Compound  Symmetry  Case  Method  Remark  Relative energy vs. P-6m2 ordering [meV per atom]
Sn2Ti3Hf  #164  ordered, space group P-3m1, 57% unlike pairs  optB88-vdW  doubtful: it includes the strain energy of another functional's geometry  -75.96
ZrHfSbAs  #164  -  DFT-LDA  doubtful: it includes the strain energy of another functional's geometry  1.209
AgSr2LiP2  #59  -  MS2  doubtful: it includes the strain energy of another functional's geometry  -3.361
Ca2AgAuAs2  Pmma  -  PET-OMAD-S (machine-learned potential)  -  3.448
In4AuAg  #51  -  r2SCAN+SOC  doubtful: it includes the strain energy of another functional's geometry  -5.419
SnAlRu3Y  #191  -  rVV10  doubtful: it includes the strain energy of another functional's geometry  -3.209
LuScH2Br4  P-62m  -  rev-vdW-DF2  -  -1.715
VTaNa2S4  #189  -  SCAN  doubtful: it includes the strain energy of another functional's geometry  -3.617
Li2Ba2AsBi  Pmma  -  HSE06 hybrid DFT  -  1.226
AlGaPd2Mg4  #174  -  TPSS  doubtful: it includes the strain energy of another functional's geometry  -1.393
La2S2HF  Pmmn  -  HSE06 hybrid DFT  -  -4.186
Cr2CN  #59  -  TPSS  doubtful: it includes the strain energy of another functional's geometry  9.015
Cu6GdLaCa  #194  -  DFT (PBEsol)  doubtful  -5.461